| crystal | symmetry | case | theory | remark | result |
|---|---|---|---|---|---|
| corundum (Al2O3) | - | Cu interstitial (Cu(i)), charge +2, 1 unpaired electron, no free-carrier scattering, 1e20 defects/cm³, averaged over directions | PBEsol (partly with r2SCAN force constants) + T-matrix and Boltzmann transport | the same calculation in r2SCAN missed its lab check on dopants that give free carriers; the defect's scattering is probably a little low; leaves out scattering by the defect's spin or reorientation; sensitive to a small gap between the defect's levels | kL (T = 200 K) 39.6 W/(m K); kL (T = 400 K) 19.2 W/(m K); kL (T = 600 K) 13.4 W/(m K) |
| freestanding (100)-oriented antipolar Pbca Hf0.5Zr0.5O2 thin film with a thickness of 6 cation layers | - | indexed on a 10.0 × 5.2 × 5.1 Å cell, Hf and Zr in alternate planes, with 1 × (3 O replaced by 2 N) on each face per 27 Å² cell | r2SCAN on r2SCAN+rVV10 geometries | not checked against measurements | E_surf (mean of both faces, relative to the crystal and free NH3 and H2O at 0 K) 5.0 J m⁻²; energy with respect to the bulk monoclinic (P21/c) phase and isolated NH3 and H2O molecules at 0 K 1432.4 meV per cation; bulk energy of the parent phase with respect to monoclinic P21/c bulk 40.9 meV per cation; magnitude of the vacuum-level step across the film 1.36 eV |
| bare monoclinic ZrO2(-111) | - | surface O atom (bonded to 2 Zr, and to C of the adsorbate; level with the adsorbate-free surface's top heavy atom) beside intact adsorbed CF3COOH, coverage 0.75 per nm² | r2SCAN ΔSCF on r2SCAN+rVV10 geometries | its lab check passed, but had no case like this; at best metastable, as a reacted form is lower; a bond of the surface opens | O 1s binding energy (referenced to the vacuum level of the adsorbate-free surface, calibrated to one measured line) 536.84 eV; ΔBE(O 1s) vs. the substrate peak 1.69 eV; initial-state contribution to the O 1s core-level shift relative to the substrate peak 0.87 eV; O 1s core-level shift from the substrate line (final-state part only) 0.82 eV |
| amorphous HfO2 with 6.7 OH per nm², then modified (OH replaced by F: 5.0 per nm²) | - | recoil ejection of HfF from the surface, kick along the outward normal to the group HfF as a whole, which has 3 Hf-O and 2 Hf-F bonds to the surface and whose Hf lies 1.91 Å below the highest atom, 1.19 nm² cell at 0 K, one trajectory after a recoil of 17.33 eV | r2SCAN molecular dynamics | a learned potential made the glass | angle of departure from the surface normal as the recoiling HfF2O(OH) comes clear 17 °; lateral center-of-mass kinetic energy of HfF2O(OH) upon detachment from the surface 0.14 eV; kinetic part of the HfF2O(OH) rovibrational energy at escape 1.37 eV; slab kinetic energy as HfF2O(OH) clears the surface 1.76 eV; greatest atomic displacement in the substrate at the instant the recoiling HfF2O(OH) escapes 1.24 Å |
| amorphous indium gallium zinc oxide with an atomic ratio of In:Ga:Zn = 2:1:1 | - | O atom (bonded to 2 In and 1 Ga; 3.63 Å from the defect) at an O vacancy with one H 3.7 Å away (charge -1; as H on metal; the missing O was bonded to 1 In, 1 Ga and 1 Zn; the metals nearest to the vacant site are In at 2.2 Å, In at 2.6 Å, Ga at 3.3 Å, Zn at 3.6 Å and Ga at 3.8 Å) | r2SCAN | such values missed their lab check; a learned potential made the glass; it may ionize in a larger cell; metals trap two of the electrons, and in HSE06 such forms are almost never as stable as charge +1; includes a lasting rearrangement of the glass | ¹⁷O quadrupolar coupling constant C_Q 4.30 MHz; asymmetry parameter η of the electric field gradient tensor 0.35 |
| wurtzite ZnO | - | C-for-O substitution (C(O)), net spin 3 μB at charge +1 and 2 μB at charge 0 | DD-r2SCAN | one charge is never the lowest (negative U); such values missed their lab check | energy released on relaxing charge state +1 from the equilibrium geometry of charge state 0 to its own 0.84 eV; Huang–Rhys factor for lattice relaxation after the charge-state change 0 → +1, evaluated in charge state +1 33; effective vibrational quantum ħΩ at charge +1 along the generalized coordinate Q between charge states +1 and 0 21 meV; energy released on relaxing charge state 0 from the equilibrium geometry of charge state +1 to its own 0.94 eV; Huang–Rhys factor for lattice relaxation after the charge-state change +1 → 0, evaluated in charge state 0 33; effective vibrational quantum ħΩ at charge 0 along the generalized coordinate Q between charge states +1 and 0 24 meV |
| Nb4N3 | #139 | Sn-for-N substitution (Sn(N)), the lowest of the inequivalent sites, rich limits set by the pure elements or spontaneous vacancies, ignoring other compounds | PBEsol on r2SCAN geometries | not checked against measurements | defect formation energy of dissolved Sn, Nb-rich chemical potentials, bulk Sn reference 7.19 eV; defect formation energy of dissolved Sn, N-rich chemical potentials, bulk Sn reference 9.91 eV |
| amorphous indium gallium zinc oxide with an atomic ratio of In:Ga:Zn = 1:3:2 | - | In atom (bonded to 4 O; to 5 O without the defect; 2.34 Å from the defect) at an O vacancy (charge 0; the missing O was bonded to 2 In, 1 Ga and 1 Zn; nearest metals In at 1.8 Å, Zn at 1.9 Å, In at 2.3 Å, Zn at 3.2 Å and Ga at 3.2 Å) | r2SCAN | such values missed their lab check, which had only other elements; a learned potential made the glass; includes a lasting rearrangement of the glass; the sign means little, as η is near 1 | ¹¹⁵In C_Q 231 MHz; asymmetry parameter η of the electric field gradient tensor 0.94 |
| cyclo[C(C)CHCHCHCH] adsorbed on Rh(100) | - | - | RPBE//rev-vdW-DF2 | the same calculation in rev-vdW-DF2 missed its lab check | reaction energy of formation from gaseous CH4 and gaseous H2 7.31 eV |
| one Nb atom on free-standing monolayer 1H-MoTe2 with one Te vacancy in the upper face | - | - | rev-vdW-DF2 on r2SCAN+rVV10 geometries | not checked against measurements; the top is a crossing of two electronic states; assumes that the spin changes freely; leaving the opening costs more | ΔE‡ for passage through the sheet from the most stable site 4.41 eV |
| θ-TaN(0001) terminated by a full layer of NH at the sites of the next N layer | - | reaction N-H* + InMe3 → N-InMe2* + CH4 (first ligand exchange), 0.89 nm² cell | RPBE//r2SCAN+rVV10 | r2SCAN+rVV10 missed its lab check on barriers; a structure isn't fully relaxed; its electronic state is in doubt | forward reaction barrier from the adsorbed state 1.23 eV; ETS − E(separated reactants) 1.76 eV; reverse barrier height with respect to the products in their adsorbed state 1.83 eV; overall barrier height, largest energy difference between any state and a later, higher one, counting desorption 1.76 eV |
| reaction SiH2F* → SiHF* + H* on Si-terminated ZrSi2(021) (axes c < a < b) | - | - | RPBE//rev-vdW-DF2 | not checked against measurements | energy of reaction with all species adsorbed separately -0.31 eV |
| adsorbate-free Cu (100) facet | - | C atom (in CH3; bonded to 3 H, and to 2 Cu of the surface; one of 2 alike) of reacted InMe3 (split into CH3In (on Cu) and 2 × CH3 (on Cu)), coverage 0.99 per nm² | r2SCAN ΔSCF on r2SCAN+rVV10 geometries | its lab check passed, but had no case like this; other products may be lower | binding energy of the C 1s photoemission line (zero at the Fermi level, calibrated using one measured line) 283.47 eV |
| Cl substituting for Cu at the (101)[010] symmetric tilt grain boundary in θ-CuAl2 | - | 1.08 solute atoms per nm² | PBEsol | not checked against measurements; a lower structure of the clean boundary exists | lowest segregation energy relative to the same kind of site in bulk CuAl2 (negative if bound) -1.01 eV |
| ordered Mg0.5Zn0.5Se | #115 | In-for-Zn substitution (In(Zn)), an ordered alloy | r2SCAN+rVV10 | - | number of unpaired electrons (q = +1) 0.0; number of unpaired electrons (q = 0) 1 |
| Al(111) surface, no adsorbates or surface termination groups | - | reaction W(CO)6 → W(CO)5* + CO* (dissociative adsorption), 1.10 nm² cell | rev-vdW-DF2//r2SCAN+rVV10 | not checked against measurements | adsorption energy of the reactant before it reacts (negative values mean binding) -0.33 eV; reaction energy ΔE, separated reactants → product -0.17 eV; energy of reaction from isolated reactants to product, at the best site identified -0.60 eV |
| VN | #187 | K diffusion by exchange with a vacancy, on V's site, paired with a vacancy of V | r2SCAN | a structure wasn't relaxed in its final electronic state | QTAIM (Bader) net atomic charge of K at the saddle point 0.60 e; local magnetic moment on K in the transition state 0.07 μ_B; relaxation volume at the saddle point 12.1 Å3; closest K-N contact in the saddle-point configuration 2.20 Å; closest K-V contact in the saddle-point configuration 2.66 Å |
| bare silicon (111) in the adatom and rest-atom (2×2) reconstruction | - | C atom (bonded to 3 H and C) of intact adsorbed EtOH, coverage 0.65 per nm² | r2SCAN ΔSCF on r2SCAN+rVV10 geometries | not checked against measurements; the real surface's full reconstruction is left out | C 1s chemical shift relative to C bonded to 3 H and C in gas-phase EtOH -0.06 eV; initial-state part of the C 1s shift (relative to C bonded to 3 H and C in gaseous EtOH) 1.59 eV; final-state (screening) part of the C 1s shift (relative to C bonded to 3 H and C in gaseous EtOH) -1.65 eV |
| polar orthorhombic (Pca21) Hf0.5Zr0.5O2 with Sn on 6.25% of the cation sites | - | (001) film at +2% biaxial strain, one quasi-random Hf15Zr15Sn2O64 cell, uniform polarization reversal with oxygen crossing the cation planes, through Pbcm | r2SCAN | the same calculation in r2SCAN+rVV10 missed its lab check; real films switch at far lower fields | forward intrinsic coercive field (maximum-slope estimate from the switching path) 16.2 MV/cm; intrinsic coercive field from the maximum slope of the switching path, backward 16.3 MV/cm |
| non-crystalline In-Zn oxide of metal composition In:Zn = 5:1 | - | O atom (neighbours In at 2.15 Å (which has 6 O), In at 2.18 Å (4 O), In at 2.20 Å (5 O), In at 2.22 Å (6 O); 3.3 Å from the defect) at an O vacancy with one H 2.5 Å away (charge 0; as H on metal; the missing O was bonded to 3 In and 1 Zn; the metals nearest to the vacant site are In at 2.0 Å, In at 2.4 Å, In at 2.5 Å, In at 2.5 Å and Zn at 3.7 Å) | HSE06 on r2SCAN geometries | a learned potential made the glass; it may ionize in a larger cell; this form is never the stable one in HSE06 | s-orbital spin population in the atom's PAW sphere 0.005 electrons; p spin population ρp inside the atom's PAW sphere 0.041 electrons |
| Si_3≡Si• centre near the interface of SiO2 on Si0.75Ge0.25(001) strained to Si | - | 0.8 Å into the Si0.75Ge0.25 from interface 2, total charge +1, reaction: Si-H → bare Si + H on a nearby anion | r2SCAN | one path at one site in one model; the same calculation in HSE06 missed its lab check | ΔETS vs. neutral passivated site and a hole at the Si0.75Ge0.25 valence band maximum 2.42 eV; EFS relative to neutral passivated site + hole at Si0.75Ge0.25 VBM 2.42 eV |
| CoCl2···HCOOH precursor complex on the gas-phase protolysis pathway to Co(HCOO)Cl + HCl | - | quartet | ωB97M-V//ωB97X-D3(BJ) | not checked against measurements | 298 K enthalpy referenced to the isolated reactants -100.4 kJ mol⁻¹ |
| wurtzite GaN | - | Mg–Mn defect pair (Mg(Ga)–Mn(Ga)), charge -1, spin 2, about Cs symmetry, nucleus: Mg with 4 N at 2.03 to 2.09 Å, part of the defect, 3.13 Å from the atom with the most spin | HSE06 | the isotropic part lacks core polarization | ²⁵Mg HFC principal component Aii (smallest in magnitude) -0.27 MHz; intermediate-magnitude principal value of the ²⁵Mg hyperfine tensor -0.31 MHz; largest-magnitude ²⁵Mg A-tensor eigenvalue -0.75 MHz |
| Si(001)–SiO2 interface model 3 | - | O atom (bonded to 2 Si at 1.62 to 1.64 Å with an angle of 140°; 4.1 Å from the defect's centre; 0.6 Å into the amorphous SiO2 from the interface) at a Si vacancy with added H (charge -1; 3.0 Å into the Si from the interface) in a stack | r2SCAN ΔSCF on HSE06 geometries | atoms' shifts narrowly missed their lab check; one small model of the interface; atoms move off their sites | ΔBE(O 1s) vs. the interior mean of defect-free amorphous SiO2 -1.23 eV |
| ordered In0.25Al0.75As | #215 | Ar interstitial (Ar(i)), an ordered alloy | r2SCAN with HSE06 band edges | the carriers may be the host's own; a lower state may be missing; a charge may not be stable | most positive stable charge 2 e; lowest value of q among the stable charge states 0.00 e |
| amorphous In-Ga oxide (In:Ga = 2:1) | - | O atom (bonded to 2 In and 1 Ga; to 3 In and 1 Ga without the defect; 3.40 Å from the defect) at an O vacancy (charge 0; the missing O was bonded to 4 In; nearest metals In at 1.6 Å, In at 2.2 Å, In at 2.2 Å, In at 2.6 Å and In at 3.6 Å) | LAK on r2SCAN geometries | such values missed their lab check; a learned potential made the glass | ¹⁷O quadrupolar coupling constant C_Q 3.64 MHz |
| loss of one N atom from adsorbed N2O to the Ir(111) surface, leaving NO* and N*, at a PF3 precoverage of 2.9 per nm² | - | 1.03 nm² cell | harmonic transition-state theory on RPBE//rev-vdW-DF2 | the barrier may be too high, as the path starts above the reactants' lowest state; the saddle has no imaginary mode on a rigid slab; an earlier saddle may be higher; the reactant is unbound in this method, so this means little | log10 of the forward rate constant in s⁻¹ at 200 °C 7.3; log10 of the forward rate constant in s⁻¹ at 300 °C 8.3; log10 of the forward rate constant in s⁻¹ at 400 °C 9.0 |
| HfSiO4 | I41/amd | vanadium (V, which isn't a vacancy) on Hf's site, charge +1 | r2SCAN | such values missed their lab check, which had only other elements; the frozen core may make Hf's shifts 10 to 20% too large | initial-state Hf 4f BE shift vs. the perfect crystal (avg. of 2 atoms, 3.6 Å from defect center) 0.27 eV |
| the reaction RuCl2(CO)3* → RuCl(CO)3* + Cl* on Al-terminated RuAl(100) precovered with 14.9 Al per nm² | - | 1.07 nm² cell | harmonic transition-state theory on rev-vdW-DF2 | this method missed its lab check on clean surfaces' barriers; the layer is metastable; a lower path, on which other bonds change too, may exist; may be too fast, as any rise to the separated fragments isn't counted | log10 of the fraction of gas-phase collisions with the surface that lead to reaction at 300 °C 0.0 |
| amorphous indium gallium zinc oxide with an atomic ratio of In:Ga:Zn = 1:3:6 | - | Ga atom (neighbours O at 1.83, 1.84 and 1.90 Å; H at 1.61 Å; nearest metal Zn at 2.99 Å; 1.61 Å from the defect) at an O vacancy holding one H (charge +1; as H on metal; the missing O was bonded to 2 Ga and 2 Zn; nearest metals Zn at 1.8 Å, Ga at 1.9 Å, Ga at 2.4 Å, Zn at 2.4 Å and Ga at 3.5 Å) | LAK ΔSCF on r2SCAN geometries | not checked against measurements; a learned potential made the glass; without the cell's charged background, about 0.2 eV higher per unit of positive charge | ΔBE(Ga 2p) relative to the Ga mean in the defect-free film 0.56 eV |
| amorphous indium gallium zinc oxide with an atomic ratio of In:Ga:Zn = 5:1:3 | - | O atom (of a hydroxyl; neighbours In at 2.11 Å (which has 6 O), Zn at 2.13 Å (5 O); H at 1.008 Å; 1.01 Å from the defect) at interstitial H (charge +1; as a hydroxyl; nearest metals In at 2.5 Å, In at 2.6 Å, Zn at 2.6 Å, In at 2.7 Å and Zn at 2.7 Å) | r2SCAN | such values missed their lab check; a learned potential made the glass | ¹⁷O quadrupolar coupling constant C_Q -4.33 MHz; asymmetry parameter η of the electric field gradient tensor 0.63 |
| Ni2Si | Pnma | Co on Si's site | RPBE on r2SCAN geometries | not checked against measurements | solution energy of Co relative to bulk Co and bulk Si 1.83 eV |